Computed values

## cubic FeCo₇ (Fm3̄m)
PBEsol+DMFT results
maximum long-time d-shell magnetic moment in the paramagnetic phase: 1.943 μ_B
largest instantaneous d-shell magnetic moment: 2.433 μ_B

## cubic KTaO₃, point defect Ca_K, 1/8 substitution
r2SCAN results
cell length a: 3.989 Å
average distance from the dopant site to its 12 nearest neighbors: 2.754 Å
ΔV/V (per-atom volumes): -0.119 %

## monoclinic NiAgRuCu₂Al₅ (Cm)
PET-OMat-S (machine-learned potential) results
incompressibility: 119 GPa

## orthorhombic Ti₅MoMn₆(001) surface (Immm), slab thickness = 12.5 Å
PBEsol results
work function Φ: 4.64 eV

## tetragonal Sc₄RuAg₃(110) surface (P4/mmm), slab thickness = 4.6 Å
HSE06 results
theoretical band gap: 0.00 eV

## tetragonal TaMoN (P4/nmm), point defect Sc_Ta, 1/8 substitution
HSE06 results
near-Fermi-level density of states (DOS, window half-width ≈ 0.4 eV): 0.194 states/eV per atom

## monoclinic CaNi₂In₂ (C2/m)
r2SCAN results
volume: 20.0 A^3/atom

## Ra2GeO4 (I4/mmm)
HSE06 results
theoretical lowest direct bandgap: 4.147 eV

## monoclinic Au₃Ag₂In₃ (C2/m)
r2SCAN results
near-Fermi-level density of states (DOS, window half-width ≈ 0.4 eV): 0.291 states/eV per atom

## PtPdCu6 (P4/mmm), neutral Pd-on-Pt antisite, 32-atom cell
r2SCAN results
average displacement of first-nearest-neighbor atoms away from the defect site: -0.001 Å
greatest distance moved by any host atom: 0.008 Å

## rhombohedral ZrNb₅N₆ (R32), point defect Oᵢ×, 48 atoms per supercell
r2SCAN results
greatest distance moved by any host atom: 0.252 Å

## orthorhombic Tl₂PdCl₃Br (Amm2), point defect Pb_Tl, 1/8 substitution
HSE06 results
energy of substitution: 0.82 eV

## Ni5Si (Pmmn), (001) surface, 9.8 Å film
r2SCAN results
net magnetic moment μ: 0.33 Bohr magnetons per atom

## NbAu2Ag (P4/mmm)
PET-OMat-S (machine-learned potential) results
ΔHf: -0.11 eV/atom

## orthorhombic Ca₂MgAsSb(100) surface (Cmc2₁), slab thickness = 6.6 Å
HSE06 results
⟨dNN⟩: 2.780 Å
film thickness t from the outermost nuclear positions: 4.786 Å
shortest interatomic distance d_min: 2.556 Å

## monoclinic Co₂TeO₃Cl₂ (P2₁/m)
HISS results
net magnetic moment μ: 0.75 Bohr magnetons per atom

## monoclinic NbSe₂ (Cm), point defect Sb_Se (site 2 of 2), 1/24 substitution
r2SCAN results
remark: doubtful: the cells may differ in a second way, such as a distortion that only some of them made, so their differences needn't come from the stated change
near-Fermi-level density of states (DOS, window half-width ≈ 0.4 eV): 0.629 states/eV per atom

## tetragonal Mn₂Ge (I4/mmm), point defect Fe_Mn (12-fold site), with 25% iron
OFR2 results
near-Fermi-level density of states (DOS, window half-width ≈ 0.4 eV): 0.633 states/eV per atom
spin polarization around the Fermi energy: 1.18 %
total spin moment ms of the cell: 9.891 μ_B
maximum local spin moment: 2.933 μ_B

## trigonal MgZn₂S₃ (P31m), point defect As_S (next to 4 Zn), 1/18 substitution
LDA results
remark: doubtful: it includes the strain energy of another functional's geometry
energy of substitution: 2.98 eV

## Ti3Ir2Zn3 (P-62m), neutral Zn-on-Ti antisite, 24-atom cell
HSEsol results
near-Fermi-level density of states (DOS, window half-width ≈ 0.4 eV): 0.454 states/eV per atom

## tetragonal RuPd₂NiGe₂ (P4₂/nmc)
r2SCAN results
cell length a: 3.695 Å
lattice parameter c: 12.68 Å
volumetric mass density: 9.936 g/cm³
⟨dNN⟩: 2.421 Å
shortest interatomic distance d_min: 2.414 Å

## KFeSSe (P2), neutral Se vacancy, 32-atom cell
HSE06 results
theoretical largest energy gap near the Fermi level: 2.256 eV
theoretical ε(lowest unoccupied) − ε(highest occupied): 2.256 eV
total spin moment ms of the cell: 0.000 μ_B
maximum local spin moment: 3.725 μ_B

## orthorhombic Sr₂Cu₃O₅ (Cmmm), point defect Rb_Sr, 1/8 substitution
r2SCAN results
energy of substitution: 4.05 eV

## monoclinic Sc₂AlNbO₇(010) surface (Cm), slab thickness = 4.4 Å
r2SCAN results
VBM depth below vacuum: 5.81 eV

## MnSnSe4 (P2/m), sheet, 1 layer
HSE06 results
maximum local spin moment: 3.749 μ_B

## hexagonal Ru₂B₃ (P6₃/mmc), point defect P_B (6-fold site), 1/24 substitution
HSE06 results
energy of substitution: 0.70 eV

## trigonal In₂AlN₂As (P3m1), point defect Hᵢ×, 24 atoms per supercell, pure elements as reference
HSE06 results
remark: doubtful: it includes the strain energy of another functional's geometry
E_f: 0.62 eV

## orthorhombic AtCl₃ (Cmc2₁)
optB88-vdW results
ΔHf: -0.57 eV/atom

## orthorhombic Ti₂CrCN₂(010) surface (Immm), slab thickness = 8.3 Å
MS-B86bl results
near-Fermi-level density of states (DOS, window half-width ≈ 0.2 eV): 0.288 states/eV per atom
spin polarization around the Fermi energy: 19.50 %
maximum local spin moment: 2.793 μ_B

## orthorhombic LaY₃As₄ (Cmmm)
r2SCAN results
cell length a: 8.375 Å
b: 11.84 Å
lattice parameter c: 4.189 Å

## rhombohedral Sc₂SbTe(112̄0) surface (R3m), slab thickness = 8.1 Å
MS0 results
theoretical band gap: 0.00 eV

## SrCu (P63/mmc), Pt substituting for Cu (site 2 of 2), 1 in 16
mBEEF results
near-Fermi-level density of states (DOS, window half-width ≈ 0.4 eV): 0.551 states/eV per atom